{"compound": "CuRuO4", "space_group": "P21/c", "method": "DFT (r2SCAN)", "magnetic moment [μ_B/atom]": 0.0}
{"compound": "hexagonal LiNi5Si3", "space_group": "P63/mcm", "method": "DFT (r2SCAN)", "magnetic moment [μ_B/atom]": 0.0}